C4H4GaI3N2 [P-1], -3.6% biaxial strain in the (010) plane, other dimensions held; r2SCAN+D4; theoretical band gap E_g 2.44 eV
Li10O9Zn4 [P4_2/nmc, #137], (001)-plane biaxial strain: +1.5%, cell clamped out of plane; HSE06 hybrid DFT; theoretical band gap E_g 4.04 eV
La2O6PtZn [C2/m, #12]; GW (G₀W₀@PBE); theoretical band gap E_g 3.10 eV
CrB-type BW, ε_[010] = -1.6%, uniaxial; HISS+SOC; theoretical band gap E_g 0.00 eV [experiment: unstrained BW (β, orthorhombic Bf CrB-type, Cmcm): band gap = 0 eV (metallic, no gap)]
Sn3S4Te2 [P3m1], -1% biaxial strain in the (0001) plane; HSE06+D3(BJ); theoretical band gap E_g 0.00 eV
C11H24Cl6Ga2Te2 [P-1, #2]; HSE06+D3; theoretical band gap E_g 5.08 eV
GaIn6Sb7 [R3, #146]; HISS; theoretical band gap E_g 0.76 eV
Ag4GeHg2Se4SiTe4 [C2, #5]; HSE06 hybrid DFT; theoretical band gap E_g 0.95 eV
Ag3NbSe3Te [R3m, #160]; SCAN; theoretical band gap E_g 1.44 eV
GaNi5P [P4/mmm, #123]; DFT (PBEsol); theoretical band gap E_g 0.00 eV
Co4Ga3V [Cmmm, #65], ordering with Cmmm symmetry, 33% of pairs unlike; PBEsol+DMFT; theoretical band gap E_g 0.00 eV
GeNi7 [P-6m2, #187], biaxial ε_∥ = +3.6%, (0001) plane; PBEsol+SOC; theoretical band gap E_g 0.00 eV
Rh6SnPb [C2/m], C2/m order; DFT (PBEsol); theoretical band gap E_g 0.00 eV
ordered Sn0.25Ge0.125Si0.625 [Imm2, #44]; HISS; theoretical band gap E_g 0.78 eV
MoOs3 [Pmmn, #59]; HSE06 hybrid DFT; theoretical band gap E_g 0.00 eV
Al5InP2Sb4 [Cm, #8]; HSE06 hybrid DFT; theoretical band gap E_g 0.99 eV
CaFeSn [P4/nmm, #129]; DFT (PBEsol); theoretical band gap E_g 0.00 eV
Al3GaP2Sb2 [Amm2, #38], -3% strain along the [001] axis, no transverse cell relaxation; HSE06 hybrid DFT; theoretical band gap E_g 1.13 eV
HfO4Si [Cmmm, #65], biaxial ε_∥ = +2.4%, (010) plane; DFT-LDA; theoretical band gap E_g 1.63 eV [experiment: unstrained HfO4Si (amorphous): band gap = 6.0 eV]
Cu3IrPt2 [Pmmm, #47]; OFR2; theoretical band gap E_g 0.00 eV
V2SSe3 [Pmn21]; HSE06 hybrid DFT; theoretical band gap E_g 0.00 eV
FeGaSi [C2/m, #12]; AM05; theoretical band gap E_g 0.00 eV
B2CeFe3 [P6/mmm, #191]; r2SCAN meta-GGA (remark: doubtful: it relaxed to a cell whose proportions differ from the given one's by over 8%); theoretical band gap E_g 0.00 eV
Bi4O11Ta2 [P-1, #2]; DFT (PBEsol); theoretical band gap E_g 2.72 eV
MgPtRh6 [C2/m, #12]; DFT (PBEsol); theoretical band gap E_g 0.00 eV
CrNi6W [Pmm2, #25], +2% strain along the [010] axis, no transverse cell relaxation; vdW-DF2; theoretical band gap E_g 0.00 eV
SnC2N2Se2 [P-1]; r2SCAN+rVV10; theoretical band gap E_g 2.34 eV
CrSe2Te4W2 [P3m1, #156]; HSE06 hybrid DFT; theoretical band gap E_g 0.00 eV
Sb4Se3 [R-3m, #166]; HSE06+D3(BJ); theoretical band gap E_g 0.00 eV
ZnSe [P42/mnm], -1.5% biaxial strain in the (100) plane; HLE17; theoretical band gap E_g 2.35 eV [experiment: unstrained ZnSe (F-43m): band gap = 2.7 eV (bulk)]
F6PdSn [R-3m, #166], lattice fixed to that of PdPbF6; DFT (PBEsol); theoretical band gap E_g 0.87 eV
NTi2Zn [P6_3/mmc, #194]; vdW-DF-cx; theoretical band gap E_g 0.00 eV